formula; case; functional; remark; result
amorphous InZnO_x (In/Zn = 1/3); "O atom (bonded to 1 In and 2 Zn; 3.09 Å from the defect) at an O vacancy holding one H (charge -1; as H on metal; the missing O was bonded to 1 In and 3 Zn; nearest metals Zn at 1.5 Å, Zn at 1.9 Å, In at 2.2 Å, Zn at 2.7 Å and Zn at 2.9 Å)"; HSE06 on r2SCAN geometries; "such values missed their lab check; a learned potential made the glass; it may ionize in a larger cell; metals trap two of the electrons, and in HSE06 such forms are almost never as stable as charge +1"; quadrupole coupling C_Q of ¹⁷O 4.77 MHz
amorphous multicomponent oxide with In, Ga and Zn cations in a mole ratio of 3:1:1; O atom (bonded to 3 In and 1 Zn at 1.96 to 2.24 Å), no defects, quench #7; HSE06 on r2SCAN geometries; "such values missed their lab check; a learned potential made the glass"; quadrupole coupling C_Q of ¹⁷O -1.99 MHz
amorphous Ga-Zn oxide (Ga:Zn = 1:2); O atom (bonded to 2 Ga and 2 Zn at 1.91 to 2.24 Å), defect-free, quenched sample 7; r2SCAN meta-GGA; "such values missed their lab check; a learned potential made the glass; the sign means little, as η is near 1"; "quadrupole coupling C_Q of ¹⁷O -3.73 MHz; field-gradient asymmetry η 0.91"
amorphous multicomponent oxide with In, Ga and Zn cations in a mole ratio of 1:3:6; "O atom (bonded to 2 Ga and 1 Zn; 2.90 Å from the defect) at an O vacancy holding one H (charge -1; as H on metal; the missing O was bonded to 2 Ga and 2 Zn; nearest metals Zn at 1.8 Å, Zn at 2.2 Å, Ga at 2.7 Å, Ga at 3.1 Å and Ga at 3.4 Å)"; r2SCAN meta-GGA; "such values missed their lab check; a learned potential made the glass; it may ionize in a larger cell; metals trap two of the electrons, and in HSE06 such forms are almost never as stable as charge +1"; "quadrupole coupling C_Q of ¹⁷O 5.13 MHz; field-gradient asymmetry η 0.87"